First-principles data

Task: estimate the PBEsol result for a (20-1) slab of La3Co2Ga3 in C2/m (spin-paired calculation).
Answer: surface energy per unit area 1.08 J m-2

Q: What does r2SCAN give for Cu2HgSiTeS3 in Cm?
A: The shear elastic modulus is 27 GPa and the E-modulus is 71 GPa.